Simulation summary

PET-OMat-S+D3(BJ) (machine-learned potential) predicts that CdMg3S4 (space group P3m1, trigonal) has an average volume per atom of 23.0 Å^3/atom.
LDA gives Pb3SiS8 (space group R-3m, rhombohedral) (ε_biax = +0.8% in the (0001) plane) an average volume per atom of 23.5 Å^3/atom.
r²SCAN+rVV10 gives WNb2ReS8 (space group Pmm2, orthorhombic) (remark: doubtful: it includes the strain energy of another functional's geometry) a ΔEf of -1.07 eV per atom.
PET-MAD-S 1.6 (machine-learned potential) gives InB2P3 (space group P3m1) (remark: without LO-TO splitting) a highest-frequency Γ mode without LO–TO splitting of 808 cm-1.
PBE+U predicts that KSc2CrF10 (space group Pmma, orthorhombic) has a net magnetic moment μ of 0.00 μ_B/atom.
MACE-MPA-0+D3(BJ) (machine-learned potential) gives 1T-tin diselenide (-2.25% [0001] uniaxial strain) (remark: without LO-TO splitting) a highest-frequency Γ mode without LO–TO splitting of 211 cm-1.
PBE+D3(BJ) gives TaO2 (space group P63/mmc) a density of states within about 0.2 eV of the Fermi energy of 0.906 states/eV per atom.
GW (G0W0 from PBEsol) predicts that 4H-silicon carbide (space group P63mc, hexagonal) (ε_biax = -4.5% in the (0001) plane) has a calculated min. direct gap of 4.064 eV. As measured, unstrained SiC (3C, F-43m) has a smallest direct gap of 6.0 eV (298 K).